Crystal; Symmetry; System; experiment; Theory; Result
CaSrO4; I422; (100) surface, 12.1 Å film; -; PBE0@PBE; calculated band gap 4.74 eV
NbWAl6; P4/mmm; -; -; DFT (PBEsol); E_form -0.27 eV/atom
TiSe2 (titanium(IV) selenide); -; atomically thin sheet; -; DFT (PBEsol); DOS near EF (about ±0.4 eV) 0.348 states/eV per atom
PbZnO2; P3121; -; -; DFT (PBE); V/N 16.2 Å³/atom
La4HfTi3O14; R-3m; -; -; MACE-MPA-0 (machine-learned potential); "isotropic aggregate VS 3.684 km s⁻¹; Debye temperature ΘD from the average sound velocity 515.7 K"
SnMoO5; P21/m; atomically thin sheet, 1 layer; -; rev-vdW-DF2; CBM depth below vacuum 5.99 eV
CdBiS2Br; C2/m; (100)-oriented surface, 19.9 Å film; -; HSE06@PBE; CBM depth below vacuum 3.94 eV
HfSiTe (hafnium silicon telluride); -; bromine dopant on a tellurium site in a sheet, under +0.5% of biaxial strain in its plane, 1 in 8; -; PET-MAD-S 1.6 (machine-learned potential); substitution energy E_sub -0.60 eV
TaNb2N3; P-6m2; (11-20)-oriented surface, 4.4 Å film; -; DFT (PBEsol); DOS near EF (about ±0.2 eV) 0.860 states/eV per atom
Ba2GeSe2S2; P21/m; -; -; DFT (PBEsol); calculated band gap 1.56 eV
Hf2ZrTiO8; I-42m; -; -; DFT (PBEsol); "lattice parameter a 4.996 Å; c-axis lattice parameter 10.34 Å"
MoN; P63/mmc; (10-10) surface, 5.0 Å film; MoN (phase not stated): work function 5.33 eV (capacitor top electrode material); DFT (PBE); WF 4.44 eV